transition-state theory on r2SCAN+rVV10 predicts that tricarbonyl(trimethylenemethane)ruthenium adsorbed on TiN(111) surface with 1 ML of F at the lattice positions of the next N layer (supercell area 0.93 nm², p_gas = 10 Pa) (remark: not checked against measurements) has a base-10 logarithm of the equilibrium fractional coverage of the intact adsorbate at 250 °C, without reactions of -9.7.